Calculated properties

PBE0-D3(BJ) gives the gas-phase reaction PH2(NEtMe) → PH3 + MeN=CHMe (remark: not checked against measurements) a reaction enthalpy ΔHr at T = 298 K of 66.1 kJ mol⁻¹ and a reaction entropy at a temperature of 298 K and a pressure of 1 bar of 155 J/(mol K). r2SCAN-D4//ωB97X-D3(BJ) gives the gas-phase reaction Si(OCH3)3(CH2CH2CH3) + cyclo[OSiH2OSiH2OSiH2OSiH2] → Si(OCH3)2(CH2CH2CH3)(OSiH2OSiH2OSiH2OSiH2OCH3) (second reactant: a molecular model of a siloxane ring of four Si; surface modeled: silica) (remark: not checked against measurements) an enthalpy change of the reaction at 298 K of -36.6 kJ mol⁻¹. ωB97M-V//PBE0-D3(BJ) predicts that the gas-phase reaction B(OiPr)3 + H2S → B(OiPr)2(SH) + iPrOH (remark: not checked against measurements) has a reaction enthalpy ΔHr at T = 298 K of 72.0 kJ mol⁻¹, a Gibbs free energy of reaction at 298 K and 1 bar of 60 kJ mol⁻¹, a Gibbs free energy of reaction at 500 K and 1 bar of 50 kJ mol⁻¹ and a Gibbs free energy of reaction at 700 K and 1 bar of 39 kJ mol⁻¹. rev-vdW-DF2//PBE0-D3(BJ) predicts that the gas-phase reaction Al(C2H5)Br2 → AlBr2 + C2H5 (remark: not checked against measurements) has a reaction enthalpy ΔrH at T = 298 K of 296.1 kJ mol⁻¹. ωB97M-V//ωB97X-D3(BJ) predicts that the gas-phase reaction HN(CH3)2 + Si(OH)3(Si(OH)3) → SiH(OH)3 + Si(OH)3(N(CH3)2) (second reactant: a molecular model of an oxygen vacancy, which is an Si-Si bond; surface modeled: silica) (remark: not checked against measurements) has an enthalpy change of the reaction at 298 K of -96.9 kJ mol⁻¹, a ΔG of reaction at 100 °C and 1 bar of -102.4 kJ mol⁻¹, a ΔG of reaction at 200 °C and 1 bar of -104.1 kJ mol⁻¹, a ΔG of reaction at 300 °C and 1 bar of -105.9 kJ mol⁻¹ and a ΔG of reaction at 400 °C and 1 bar of -107.7 kJ mol⁻¹. ωB97M-V//PBE0-D3(BJ) gives the gas-phase reaction Sr(OiPr)2 → Sr(OH)(OiPr) + propene (remark: not checked against measurements) a reaction enthalpy ΔHr at T = 298 K of 60.0 kJ mol⁻¹, a Gibbs free energy of reaction at 298 K and 1 bar of 8 kJ mol⁻¹, a Gibbs free energy of reaction at 500 K and 1 bar of -30 kJ mol⁻¹ and a Gibbs free energy of reaction at 700 K and 1 bar of -69 kJ mol⁻¹. ωB97M(2)//PBE0-D3(BJ) predicts that the gas-phase reaction Y(iPr-fmd)3 + HF → YF(iPr-fmd)2 + HiPr-fmd (iPr-fmd: N,N'-diisopropylformamidinato) (remark: not checked against measurements) has a reaction enthalpy ΔHr at T = 298 K of -16.2 kJ mol⁻¹. CCSD(T)//PBE0-D3(BJ) gives the gas-phase reaction RuOF2 → RuF2 + O (remark: not checked against measurements; a ground state's spin is unsure; spin-orbit coupling is treated only roughly) a reaction enthalpy ΔrH at T = 298 K of 412.6 kJ mol⁻¹.